Computed values

## IrPt4 (I4/m, no. 87)
MACE-MPA-0 (machine-learned potential) results
volume per atom: 15.3 A^3/atom

## InGaAl2 (Pm)
PET-OMat-S (machine-learned potential) results
bulk modulus K: 50 GPa

## In2Al5Ga3N10 (Pm, no. 6)
GGA-PBEsol results
average nearest-neighbor distance around Al (CN = 6): 2.075 Å
average nearest-neighbor distance around Ga (CN = 6): 2.098 Å

## Al4C2Si (R-3m)
PET-OMAD-S (machine-learned potential) results
volume per atom: 14.0 A^3/atom

## Al2AsSb (R3m, no. 160), neutral Al_{Sb}, 28-atom cell, from the pure elements
PET-OMat-S (machine-learned potential) results
defect formation energy: 2.24 eV

## InGaSbAs (R3m), (11-20) surface, 6.6 Å film
GGA-PBE results
surface energy σ: 0.35 J/m2

## HfMoN2 (P-6m2), (11-20) surface, 3.6 Å film
GGA-PBEsol results
work function: 3.23 eV

## trirutile MgBi2O6(100) slab, 4.9 Å film
LDA results
ionization potential: 8.06 eV